DFT results

r2SCAN meta-GGA gives cubic ferrous disulfide (nonmagnetic calculation) a theoretical lowest direct bandgap of 0.98 eV. DFT (PBE) gives NaBi3S5 in #12 a theoretical density of 5.68 g cm⁻³ and a cohesive energy (E_coh) of 3.20 eV/atom. HSE06 hybrid DFT gives Sr2GaTaO6 in I4/m a theoretical VBM–CBM gap of 5.7 eV. DFT (PBE) gives KCuMnF6 in #113 a volume per atom of 15 Å³ per atom. DFT (PBE) predicts that MgCrN2 in #122 has a ΔEf of -0.6 eV/atom. r2SCAN meta-GGA gives ReMn6Ge in #225 a magnetization M of 0.0 μB per atom. an optimally tuned hybrid (PBE-based) predicts that Cs2CaSnBr6 in #225 has a SR exact-exchange weight from optimal tuning of 45.7 % and a spatial spread of the Wannier orbital on which the hybrid functional is tuned of 1.91 Å². DFT (PBE) predicts that WIrSi in #62 has a theoretical density of 15.56 g cm⁻³, an energy relative to the most stable decomposition products of 80 meV per atom, a cohesive energy (E_coh) of 7.14 eV/atom and a total density of states (TDOS) at EF of 0.45 per eV per atom. r2SCAN meta-GGA gives Cd3MnSe4 in P-43m a magnetization M of 0.0 μB per atom. r2SCAN+rVV10 gives Tl2MgPdF6 in #87 a ΔEf of -2.4 eV/atom. r2SCAN+D3 gives arsenic(V) chloride in #1 a volume per atom of 32 Å³ per atom. r2SCAN meta-GGA gives Mn3Co6Ge2As in I4/mmm a theoretical density of 8.84 g cm⁻³, an energy relative to the most stable decomposition products of 11 meV per atom, a cohesive energy (E_coh) of 4.31 eV/atom and a total density of states (TDOS) at EF of 0.25 per eV per atom. vdW-DF3-opt2 predicts that CsRbO in #166 has a volume per atom of 30 Å³ per atom. r2SCAN meta-GGA gives PtSiSb in #61 a magnetization M of 0.0 μB per atom. r2SCAN+D4 predicts that HfNbTe in #129 has a ΔEf of -0.5 eV/atom. r2SCAN+U+rVV10 predicts that CdFeI4 in #82 has a magnetization M of 0.0 μB per atom.